Computed values

crystal  space group  case  method  remark  result
Ta4Pd  Fmmm  (010) surface, 9.0 Å film  r²SCAN+SOC  -  vacuum work function 4.7 eV
Nb3S4  P-3m1  Sb substituting for Nb (site 1 of 2), 1 in 12  GFN1-xTB (tight binding)  -  D(E) averaged from about 0.4 eV below to about 0.4 eV above EF 1.019 states/eV per atom
LaInOSe₂  Aem2  neutral selenium vacancy defect (VSe) (next to 1 In), pure-element reservoirs, 30-atom supercell  DFT (PBEsol)  -  ΔEf 1.4 eV
RhPtNiAl3  P4mm  neutral N interstitial, 24-atom cell, from the pure elements  r2SCAN meta-GGA  -  ΔEf 1.1 eV
Cs₂SiH₆  Fm-3m  -  DFT (PBEsol)  -  bulk elastic modulus 19 GPa
BeCdHgTe₃  Cm  (010) face, film thickness 6.5 Å  DFT (PBEsol)  -  VBM depth below vacuum 5.2 eV
Ge₂MnSe₄  R-3m  manganese-site aluminum (AlMn), on 1 of 4 sublattice sites  PBEsol+DMFT  -  highest long-lived on-site d-electron moment in the paramagnetic (PM) phase 3.800 μ_B; largest equal-time local magnetic moment of any d shell 3.940 μ_B
ZnSiO₃  Pnma  -  GW (G0W0 from r²SCAN)  -  calculated Eg 6.3 eV
TaNi₄Ga  C2/m  -  HSE06 hybrid DFT  -  D(E) averaged from about 0.2 eV below to about 0.2 eV above EF 0.314 states/eV per atom
K2HfH2F4  Amm2  -  DFT (PBEsol)  doubtful  orientationally averaged effective hole mass (harmonic average) 3.065 m_0
Li₄CuNBr₂  Immm  -  DFT (PBEsol)  -  bulk elastic modulus 37 GPa
MgNiO2  Pmmm  Mn substituting for Ni, 1 in 8  SOGGA11  -  total spin moment ms of the cell 3 μ_B; highest spin moment of any atom 4.063 μ_B
Zr₆TeSSe₁₀  P1  -  r²SCAN+rVV10  -  mean bond length at the Te site for 3-fold coordination 2.898 Å
W₃MoC₂  P2/m  neutral hydrogen in an interstitial position (Hᵢ), 36-site supercell  r2SCAN meta-GGA  -  D(E) averaged from about 0.4 eV below to about 0.4 eV above EF 0.485 states/eV per atom
Ca₄PdAg  P4/mcc  (101) face, film thickness 9.5 Å  HSE06 hybrid DFT  -  vacuum work function 2.9 eV
Ba₂Ir₃O₈  C2/m  (110) face, film thickness 5.6 Å  r2SCAN meta-GGA  -  D(E) averaged from about 0.2 eV below to about 0.2 eV above EF 0.451 states/eV per atom